{"compound": "elemental silicon (Si)", "system": "complex of a gold substitutional and a gallium substitutional, charge 0, spin 1, about C3v symmetry, nucleus: Au with 3 Si at 2.42 Å and 1 Ga at 2.66 Å, part of the defect and with the most spin", "method": "PBEsol on HSE06 geometries", "remark": "the ground state is unsure", "net spin within the atom's Voronoi cell [electrons]": 0.279}
{"compound": "Al3Sc", "space_group": "Pm-3m", "system": "randomly placed Rh atoms on Al sites, 2.9 per 100 lattice sites, or 4% of the Al sites", "method": "GGA-PBEsol", "theoretical density [g cm⁻³]": 3.33, "volume dilatation referred to a perfect lattice of as many sites (uncertain by no less than 0.5 percentage points) [%]": -0.9}
{"compound": "bare Mo(110)", "system": "one impact of a neutral 50 eV Ar atom, incident along the normal, on a line that passes 1.56 Å from Mo at the top and 1.68 Å from Mo at the top, slab at 0 K", "method": "r²SCAN molecular dynamics", "remark": "not checked against measurements; a longer run might end differently; one trajectory, not a mean", "number of broken bonds remaining in the slab": 0.00}
{"compound": "(001)-oriented polar orthorhombic Hf0.5Zr0.5O2 (space group Pca2_1) between short-circuited tantalum-terminated TaN(111) electrodes", "system": "cation-ordered alloy, 8 cation planes thick, rocksalt TaN coherently strained to the film, sharp interfaces, no domain walls, P with respect to cubic fluorite, oxygen excess of 1/2 per outermost cation at the upper interface, P away from that interface", "method": "RPBE on r²SCAN+rVV10 geometries", "remark": "not checked against measurements; an electrode reconstructed; an electrode reconstructed in the reference capacitor; includes any change in the interface's reconstruction", "uncorrected change in energy on oxygen uptake by the stoichiometric interface, with O2 at 0 K as reference [eV per O added]": -4.53}
{"compound": "monoclinic hafnium(IV) oxide", "system": "complex of substitutional calcium on the hafnium site and substitutional tungsten on the hafnium site, charge -1, spin 1/2, about C1 symmetry, nucleus: O with 1 W at 1.90 Å, 1 Hf at 2.07 Å and 1 Ca at 2.38 Å, 1.9 Å from the atom with the most spin", "method": "PBEsol on HSE06 geometries", "Fermi contact hyperfine coupling a_iso of ¹⁷O [MHz]": 2.59, "¹⁷O anisotropic hfi parameter (A∥ − a)/2 [MHz]": -8.75, "net spin within the atom's Voronoi cell [electrons]": 0.062}
{"compound": "a-InGaZnO (In:Ga:Zn = 4:2:3)", "system": "O atom (neighbours In at 2.09 Å (which has 6 O), In at 2.10 Å (5 O), In at 2.22 Å (5 O); 2.62 Å from the defect) at an O vacancy holding one H (charge -1; as H on metal; the missing O was bonded to 3 In and 1 Zn; nearest metals In at 2.0 Å, In at 2.0 Å, Zn at 2.3 Å, In at 2.7 Å and Zn at 3.2 Å)", "method": "r²SCAN", "remark": "not checked against measurements; a learned potential made the glass; it may ionize in a larger cell; metals trap two of the electrons, and in HSE06 such forms are almost never as stable as charge +1; without the cell's charged background, about 0.2 eV higher per unit of positive charge; with the core hole its sign may differ", "initial-state chemical shift of the O 1s binding energy from its mean in the defect-free film [eV]": -0.88, "initial-state O 1s core-level binding energy shift relative to the same atom in the defect-free structure [eV]": -0.50}
{"compound": "rutile TiO2", "space_group": "P42/mnm", "system": "Os on Ti's site, charge +3, spin 1/2, about D2h symmetry, nucleus: O with 1 Os at 1.88 Å and 2 Ti at 2.07 to 2.09 Å, 1.88 Å from the atom with the most spin, mean of 4 alike", "method": "DD-PBE0 on HSE06 geometries", "Fermi contact hyperfine coupling a_iso of ¹⁷O [MHz]": -2.07, "¹⁷O anisotropic hfi parameter (A∥ − a)/2 [MHz]": -14.2, "nuclear quadrupole coupling constant of ¹⁷O [MHz]": -2.21, "net spin within the atom's Voronoi cell [electrons]": 0.079}
{"compound": "β-ZrF4(100) decorated with a single ZrF4 unit", "system": "reaction Zr(tfac)4* → Zr(tfac)4(g) (tfac = trifluoroacetylacetonate) at the added Zr atom (originally bonded to 6 F), 1.54 nm² slab cell", "method": "HSE06-D3(BJ)//r²SCAN+rVV10", "remark": "not checked against measurements; a state may be metastable; crowded by its periodic images", "energy required for desorption of the etch product [eV]": 1.78}
{"compound": "Mn at the Σ3(112)[1-10] symmetric tilt GB in fcc Ir", "system": "on Ir sites, solute coverage 5.52 atoms/nm²", "method": "PBEsol + Landauer transport", "remark": "the same calculation in r2SCAN missed its lab check on pure metals' clean boundaries; what a magnetic solute adds depends strongly on the functional; may not be converged", "RA_↑ [fΩ m²]": 1.21, "spin-down specific resistance [fΩ m²]": 1.79}
{"compound": "indium gallium zinc oxide (InGaZnO4)", "space_group": "P2/m", "system": "complex of substitutional tungsten on the indium site and an oxygen interstitial, cation-ordered model, 6-fold O-coordinated In site, mean neighbour distance 2.19 Å, spin moment 1 μB at charge +2 and 0 μB at charge +1, higher-energy local minimum at charge +2", "method": "DD-r²SCAN", "remark": "one charge is never the lowest (negative U); the carrier changes its orbital on the way; from an extrapolated curve; such barriers missed their lab check, and real ones can be far lower", "classical barrier to hole trapping by the defect in charge state +1, from configuration-coordinate curves [eV]": 0.03}
{"compound": "a-InGaZnO (In:Ga:Zn = 3:2:1)", "system": "In atom (bonded to 5 O and 1 H; to 6 O without the defect; 2.23 Å from the defect) at interstitial H (charge -1; as H on metal; nearest metals In at 1.8 Å, In at 2.2 Å, Ga at 3.0 Å, Zn at 3.6 Å and In at 3.7 Å)", "method": "HSE06 on r²SCAN geometries", "remark": "such values missed their lab check, which had only other elements; a learned potential made the glass; usually not the lowest form at this charge; includes a lasting rearrangement of the glass", "C_Q (e²qQ/h) of ¹¹⁵In [MHz]": -248}
{"compound": "wurtzite AlN", "space_group": "P63mc", "system": "Si on Al's site next to a vacancy of N, charge -1, spin 1/2, about Cs symmetry, nucleus: Al with 3 N at 2.00 to 2.01 Å, with the most spin", "method": "r²SCAN on HSE06 geometries", "remark": "the isotropic part lacks core polarization", "isotropic component of the aluminum-27 hyperfine interaction [MHz]": 86.9, "b(²⁷Al) = (A∥ − A_iso)/2 [MHz]": 11.9}
{"compound": "GaN(0001):F (3 F per 4 top Ga)", "system": "ligand transfer F* + SiHCl(CH3)2 → Cl* + SiHF(CH3)2, which hands Cl to a top Ga atom (originally bonded to 3 N and 3 F), 1.40 nm² slab cell", "method": "RPBE//r²SCAN+rVV10", "remark": "not checked against measurements; the polar slab has an unscreened field", "pre-reaction adsorption energy, negative for a bound state [eV]": -0.21, "reaction energy from the separated reactants to the adsorbed products, before desorption [eV]": -0.41, "energy of the separated products relative to the separated reactants, in the most stable surface configuration found [eV]": -0.64}
{"compound": "hexagonal lanthanum sesquioxide", "system": "complex of an oxygen monovacancy and an interstitial hydrogen atom, charge -3, spin 1, on the O site with 4 La at a mean 2.39 Å, about C3v symmetry, nucleus: La with 6 O at 2.41 to 2.87 Å, 3.71 Å from the atom with the most spin", "method": "HSE", "remark": "not fully relaxed", "net spin within the atom's Voronoi cell [electrons]": 0.123, "s contribution to the site's PAW-sphere spin magnetisation [electrons]": -0.002, "local p-channel spin population (PAW-sphere projection) [electrons]": 0.007, "d-projected spin magnetization within the atom's PAW sphere [electrons]": 0.040, "Nf↑ − Nf↓ in the atom's PAW sphere [electrons]": 0.010}
{"compound": "second intermediate of Si–Ge bond scission in Si(OH)3–GeH3 (SiGe cluster model) by aqueous HF together with H3O⁺", "system": "3 further explicit waters, etchant at 1 mol/L, its parts already together, associative path; at this point: with the bond broken and a new group on the center", "method": "ωB97M-V/SMD//B3LYP-D4", "IAO charge on the central Si atom [e]": 2.02, "charge of the departing Ge atom in the intrinsic atomic orbital basis [e]": -0.31, "Wiberg bond order of the new Si–F bond": 0.63}
{"compound": "hydroxylated α-cristobalite SiO2(101) (single silanols, 4.9 OH/nm²)", "system": "Zr atom (bonded to 4 O, and to O of the surface) of intact adsorbed Zr(OiPr)4, surface concentration Γ = 0.61 nm⁻²", "method": "r²SCAN+rVV10", "remark": "at best metastable, as a reacted form is lower", "minimum Zr–O bond length [Å]": 1.93, "maximum bond distance r_max(Zr–O) [Å]": 2.02, "adsorbate–surface Zr–O bond length [Å]": 2.42, "height along the surface normal, measured from the adsorbate-free slab's topmost heavy atom [Å]": 2.2}
{"compound": "[TeF3(OH)](aq)", "system": "sawhorse structure, 2S + 1 = 1", "method": "ωB97M-V/SMD//B3LYP-D4 with no outer waters", "highest occupied molecular orbital (HOMO) energy [eV]": -11.782, "LUMO eigenvalue (state may have diffuse character) [eV]": -0.202, "continuum solvation free energy ΔG_solv [kJ mol⁻¹]": -80.5, "net dipole moment [D]": 5.00}
{"compound": "reaction SiH3CH3* → CH3* + SiH3* on Si-terminated PtSi(011) (axes b < a < c) precovered with 4.4 PF3 per nm²", "system": "slab cell with a surface area of 1.58 nm²", "method": "harmonic transition-state theory on rev-vdW-DF2", "remark": "this method missed its lab check on clean surfaces' barriers; the layer rearranges into a lower form than its reference; an adsorbed state may be short-lived; counts from the reactant's rearranged layer; the search may have missed a lower arrangement of the layer", "log10 of the reverse reaction rate per site in s⁻¹ at unit coverages and 300 °C": -7.6}
{"compound": "monoclinic zirconium(IV) oxide", "space_group": "P2_1/c", "system": "substitutional iridium on the zirconium site, charge +2, spin 3/2, about C1 symmetry, nucleus: O with 1 Ir at 1.93 Å and 2 Zr at 2.14 Å, 1.93 Å from the atom with the most spin", "method": "r²SCAN on HSE06 geometries", "nuclear quadrupole coupling constant of ¹⁷O [MHz]": -5.04, "net spin within the atom's Voronoi cell [electrons]": 0.130}
{"compound": "h-boron nitride", "space_group": "P6_3/mmc", "system": "complex of a boron-on-nitrogen antisite defect and a nitrogen-on-boron antisite defect, at the measured lattice, charge -1, spin 1/2, about C1 symmetry, nucleus: N with 3 B at 1.43 to 1.47 Å, 2.6 Å from the atom with the most spin", "method": "r²SCAN on HSE06 geometries", "remark": "this charge is never the stable one; in a test radical the isotropic part was over 25% off the all-electron value", "isotropic ¹⁴N hfcc [MHz]": -3.12, "axial part b of the ¹⁴N hyperfine interaction (A∥ = a_iso + 2b) [MHz]": -0.46}
{"compound": "a-InGaZnO (In:Ga:Zn = 1:2:1)", "system": "O atom (bonded to 1 In, 1 Ga and 1 Zn; 2.70 Å from the defect) at interstitial H (charge -1; as a hydroxyl; nearest metals Ga at 2.4 Å, Ga at 2.5 Å, In at 3.1 Å, Ga at 3.3 Å and Ga at 3.3 Å)", "method": "r²SCAN", "remark": "not checked against measurements; a learned potential made the glass; metals trap two of the electrons, and in HSE06 such forms are almost never as stable as charge +1; includes a lasting rearrangement of the glass; without the cell's charged background, about 0.2 eV higher per unit of positive charge; with the core hole its sign may differ", "initial-state chemical shift of the O 1s binding energy from its mean in the defect-free film [eV]": -0.42, "initial-state O 1s core-level binding energy shift relative to the same atom in the defect-free structure [eV]": -0.02}
{"compound": "Si3N4 on the polar faces of Al0.25Ga0.75N", "system": "Al atom (bonded to 4 N at 1.89 to 1.91 Å; 3.3 Å from the defect's centre; 3.3 Å into the Al0.25Ga0.75N from the interface at the metal face (0001) of Al0.25Ga0.75N) at interstitial H (charge +1; 1.4 Å into the Al0.25Ga0.75N from the interface at the metal face (0001) of Al0.25Ga0.75N) in a stack", "method": "r²SCAN ΔSCF on HSE06 geometries", "remark": "atoms' shifts narrowly missed their lab check; one small model of the interface; the frozen core made Al's shifts 12% off in test molecules", "Al 2p BE shift (reference: mean line position inside defect-free Al0.25Ga0.75N) [eV]": 0.35}
{"compound": "beta-trisilicon tetranitride", "space_group": "P6_3/m", "system": "complex of substitutional titanium on the silicon site and a nitrogen monovacancy, on N bonded to 3 Si at 1.74 Å on average, magnetization 0 μB per cell at charge -1 and 1 μB per cell at charge -2, not the lowest-energy form at charge -1", "method": "HISS", "total mass-weighted distortion ΔQ (-1/-2) [amu^½ Å]": 0.91, "max. atomic displacement, -1/-2 [Å]": 0.08}
{"compound": "elementary step (CH3)2NNH2* → N(CH3)2* + NH2* over Rh(111) at a (Cp) precoverage of 1.9 per nm²", "system": "slab cell with a surface area of 1.57 nm²", "method": "harmonic transition-state theory on RPBE//rev-vdW-DF2", "remark": "may be too fast, as any rise to the separated fragments isn't counted; the reactant is unbound in this method, so this means little", "log10(k1/s⁻¹), forward step, T = 200 °C": 9.1, "log10(k1/s⁻¹), forward step, T = 300 °C": 9.7, "log10(k1/s⁻¹), forward step, T = 400 °C": 10.2}
{"compound": "F-43m SiGe host with vanadium incorporated at 1.56% of the germanium lattice positions (3.7×10²⁰ cm⁻³)", "system": "ordered alloy, neutral dopants in a periodic supercell, undoped r2SCAN lattice parameters, without SOC", "method": "r²SCAN", "remark": "the same calculation in HSE06 missed its lab check", "free-hole optical mass m_opt [m0]": 0.381, "Drude plasma frequency [eV]": 1.15}
{"compound": "Ge(100)-(2×1) with one OH and one H coadsorbed on each dimer in a non-alternating arrangement along the row", "system": "surface Ge atom (bonded to H and 3 Ge; 1.6 Å below the adsorbate-free surface's top heavy atom) beside reacted SiHCl3 (split into Cl3HOSi (with OH from the slab, with no bond to the surface) and H (on Ge)), surface concentration Γ = 0.78 nm⁻²", "method": "HSE06 ΔSCF on r²SCAN+rVV10 geometries", "remark": "its lab check passed, but had no case like this; a 3p hole stands in for the 3d one; other products may be lower", "Ge 3d5/2 binding energy (referenced to the vacuum level of the adsorbate-free surface, calibrated to one measured line) [eV]": 34.07, "ΔEB(Ge 3d5/2) relative to the substrate line [eV]": 0.12}
{"compound": "amorphous In-Zn oxide (In:Zn = 5:1)", "system": "O atom (bonded to 4 In; 2.99 Å from the defect) at interstitial H (charge +1; as a hydroxyl; nearest metals In at 2.6 Å, In at 2.8 Å, In at 2.9 Å, In at 2.9 Å and In at 3.1 Å)", "method": "r²SCAN", "remark": "not checked against measurements; a learned potential made the glass; without the cell's charged background, about 0.2 eV higher per unit of positive charge; with the core hole its sign may differ", "initial-state chemical shift of the O 1s binding energy from its mean in the defect-free film [eV]": 0.15, "initial-state O 1s core-level binding energy shift relative to the same atom in the defect-free structure [eV]": 0.13}
{"compound": "AlOs", "space_group": "Pm-3m", "system": "potassium diffusion via vacancies, occupying the Os lattice site, associated with a missing Os atom", "method": "r²SCAN", "net Bader charge of the K atom in the transition state [e]": 0.47, "local magnetic moment on K in the transition state [μB]": 0, "relaxation volume at the saddle point [Å³]": 15.8, "shortest K–Al separation in the transition-state geometry [Å]": 2.72, "shortest K–Os separation in the transition-state geometry [Å]": 2.97}
{"compound": "zircon-type hafnium(IV) silicate", "system": "silver diffusing interstitially, path: the lowest for long-range travel along one line, charge 0", "method": "HSE", "remark": "a rival form or path lies close; the supercell may bias an open shell's anisotropy; not checked against measurements", "dE_m/dε for in-plane biaxial strain, (001) plane (ε > 0 in tension) [meV/%]": 26, "strain sensitivity of the diffusion (migration) barrier, ∂Em/∂ε, uniaxial stress along [100], tension positive [meV/%]": 12}
{"compound": "polar orthorhombic (Pca21) HfO2 with Ba on 6.25% of the cation sites and Nb on 12.5% of the cation sites", "system": "stress-free, one quasi-random Hf26Nb4Ba2O64 cell", "method": "GGA-PBEsol", "remark": "not checked against measurements", "average high-frequency dielectric constant ε∞": 5.42}
{"compound": "the aqueous cleavage of the Ge-Si bond of Ge(OH)3-SiH3 (a cluster model of SiGe) by water (helped by NH3)", "system": "3 further explicit waters, etchant at 1 mol/L, associative path", "method": "ωB97M-V/SMD//B3LYP-D4", "remark": "this method missed its lab check", "Gibbs free energy of the reactant complex relative to the separated reactants at 25 °C [kJ mol⁻¹]": 20.6, "free energy of TS1 (Ge–O formation with H transfer) relative to the isolated reactants at 25 °C [kJ mol⁻¹]": 42.6, "Gibbs energy change from the separated reactants to the first intermediate (adduct) at 25 °C [kJ mol⁻¹]": 40.9, "Gibbs free energy of TS2 (Ge–Si bond cleavage) relative to the separated reactants at 25 °C [kJ mol⁻¹]": 120.8, "ΔG of the second intermediate vs. separated reactants (bond broken, new group bound to the center, 25 °C) [kJ mol⁻¹]": 112.7, "Gibbs free energy of TS3 (H transfer) relative to the separated reactants at 25 °C [kJ mol⁻¹]": 118.5}
{"compound": "gaseous S2", "system": "name: disulfur", "method": "binary-encounter-Bethe (BEB) theory on G0W0 levels//ωB97X-D3(BJ)", "remark": "not checked against measurements", "electron collisional ionisation rate coefficient in a Maxwellian plasma with kT_e = 2 eV [m³/s]": 2.7e-16, "electron collisional ionisation rate coefficient in a Maxwellian plasma with kT_e = 3 eV [m³/s]": 2.1e-15, "electron collisional ionisation rate coefficient in a Maxwellian plasma with kT_e = 5 eV [m³/s]": 1.2e-14, "electron collisional ionisation rate coefficient in a Maxwellian plasma with kT_e = 10 eV [m³/s]": 5.9e-14}